DFT results

In3P2As in P-3m1, uniaxial [0001] strain of +0.5% by r2SCAN => lattice constant a 3.914 Å, lattice constant c 9.730 Å, density 6.192 g/cm³, mean distance to the nearest neighbour 2.759 Å, shortest distance from P to its first shell of neighbours 2.735 Å, longest distance from P to its first shell of neighbours 2.767 Å